{"compound": "α-PbO2-type GeO2", "space_group": "Pbcn", "observed": "GeO2 (amorphous): formation enthalpy -128.3 kcal/mol (298 K, glass)", "method": "GGA-PBE", "ΔHf [eV/atom]": -1.6}
{"compound": "HfZr2TiS8", "space_group": "Pmm2, orthorhombic", "method": "MACE-MPA-0 (machine-learned potential)", "remark": "doubtful: it relaxed to a cell whose proportions differ from the given one's by over 8%", "ΔHf [eV/atom]": -1.2}
{"compound": "TiMoTe4", "space_group": "P-6m2, hexagonal", "method": "rev-vdW-DF2", "ΔHf [eV/atom]": -0.4}
{"compound": "indium(I) iodide", "system": "ultrathin sheet", "method": "GGA-PBE", "ΔHf [eV/atom]": -0.5}